{"formula": "Sc₃O₂N", "sg": "P3̄m1", "xc": "DFT (r2SCAN)", "energy of formation [eV per atom]": -2.88}
{"formula": "Na₁₂Sr₂Ca(CN₂)₉", "sg": "P3̄m1", "xc": "DFT (r2SCAN)", "energy of formation [eV per atom]": -0.73}